DFT results

1. Li2AuF5 (space group P2_1/c, no. 14): DFT-r2SCAN electronic permittivity by r2SCAN 2.57
2. BaAlGeH (space group P3m1): DFT-r2SCAN electronic permittivity by r2SCAN 12.33
3. Rb2SrHfO4 (space group P2/c): DFT-r2SCAN electronic permittivity by r2SCAN 3.39
4. CsAgCl2 (space group C2/c, no. 15): DFT-r2SCAN electronic permittivity by r2SCAN 2.84
5. NaTa(BO3)2 (space group R-3, no. 148): DFT-r2SCAN electronic permittivity by r2SCAN 3.24
6. HSiBO3 (space group R3, no. 146): DFT-r2SCAN electronic permittivity by r2SCAN 1.51
7. P2TeO7 (space group Cc, no. 9): DFT-r2SCAN electronic permittivity by r2SCAN 3.28
8. beta-tellurium(VI) oxide: DFT-r2SCAN electronic permittivity by r2SCAN 4.54
9. LiAg3Ti2O6 (space group C2/m, no. 12): DFT-r2SCAN electronic permittivity by r2SCAN 6.74
10. cadmium germanium diphosphide chalcopyrite: DFT-r2SCAN electronic permittivity by r2SCAN 10.76 [measured: electronic permittivity 9.85 (chalcopyrite)]
11. cubic Na3SbSe4 (space group I-43m): DFT-r2SCAN electronic permittivity by r2SCAN 5.45
12. K5Na3S4 (space group I-42m): DFT-r2SCAN electronic permittivity by r2SCAN 3.06